DFT results

MS2 predicts that the (112̄0) facet of trigonal Cd₂HgS₂Se (P3m1) (6.4 Å thin film) has an ionisation energy of 5.87 eV.
When NaI (Fm-3m) is measured, the ionisation energy is 7.3 eV (photoemission threshold). vdW-DF-cx predicts that the (110) facet of rock-salt NaI (6.8 Å thin film) has an ionisation energy of 5.47 eV.
PBEsol predicts that a two-dimensional crystal of hexagonal BP (P6₃/mmc) (2-layer) has an ionisation energy of 5.22 eV.
HSE06@PBE gives the (112̄0) facet of trigonal MgGeN₂ (P3m1) (4.8 Å thin film) an ionisation energy of 6.07 eV.
SCAN predicts that the (001) facet of tetragonal MgC₂ (I4/mmm) (14.1 Å thin film) has an ionisation energy of 7.06 eV.
rVV10 predicts that a two-dimensional crystal of 3R-MoSe₂ (3-layer) (remark: doubtful) has an ionisation energy of 5.10 eV.
PBEsol gives the (112̄0) facet of rhombohedral ordered Si₀.₅Ge₀.₂₅Sn₀.₂₅ (R3m) (hydrogen-terminated film, 8.1 Å thick) an ionisation energy of 4.56 eV.
LDA gives a sheet of Al2SeS (R3m) (1 layer) an ionisation energy of 6.24 eV.
PBEsol predicts that the (112̄0) facet of trigonal GeSiCSn (P3m1) (7.4 Å thin film) has an ionisation energy of 4.61 eV.
Experiment gives MoO3 (Pnma) an ionisation energy of 9.5 eV. vdW-DF2 predicts that a sheet of alpha-MoO3 (Pnma) (1 layer) has an ionisation energy of 8.64 eV.
PBE predicts that the (112̄0) facet of trigonal Zn₃SSeTe (P3m1) (4.1 Å thin film) has an ionisation energy of 5.78 eV.
optB88-vdW gives the (100) facet of orthorhombic ordered Cd₀.₈Zn₀.₂S₀.₄Se₀.₆ (Imm2) (8.3 Å thin film) an ionisation energy of 5.92 eV.
optB86b-vdW predicts that the (110) facet of monoclinic LiAsSe₂ (C2/m) (16.3 Å thin film) has an ionisation energy of 5.14 eV.
HSE06+D3(BJ) predicts that the (112̄0) facet of hexagonal BaAgAs (P6₃/mmc) (9.1 Å thin film) has an ionisation energy of 3.64 eV.
LDA predicts that the (001) facet of β-RuP₄ (P1̄) (18.6 Å thin film) has an ionisation energy of 5.33 eV.
Measurements on PbS (Fm-3m) find an ionisation energy of 5 eV (photoemission threshold). r²SCAN+rVV10 gives the (001) facet of rock-salt PbS (9.0 Å thin film) an ionisation energy of 4.59 eV.
rev-vdW-DF2 predicts that a two-dimensional crystal of monoclinic ZrSSe (C2/m) (2-layer) has an ionisation energy of 6.04 eV.
PBE predicts that a (11-20) film of GaAlP2 (about 8 Å thick ({110} on the underlying cubic axes), with N for the outermost P) has an ionisation energy of 4.90 eV.
PBE+D3(BJ) gives a sheet of BiGaTa2Se8 (P2) (1 layer) an ionisation energy of 5.60 eV.
LDA predicts that a sheet of Al2TeSe has an ionisation energy of 5.74 eV.
LDA predicts that a two-dimensional crystal of orthorhombic AsN (Cmc2₁) (1L) has an ionisation energy of 5.22 eV.
PBE predicts that the (010) surface of HfSnO4 (Cmmm) (13.6 Å film) has an ionisation energy of 7.53 eV.
HSE06 gives a two-dimensional crystal of rhombohedral GeBi₂Te₄ (R3̄m) (2-layer) an ionisation energy of 5.17 eV.
PBE+D3(BJ) predicts that a two-dimensional crystal of monoclinic As₂Se₃ (C2/m) (2-layer) has an ionisation energy of 5.12 eV.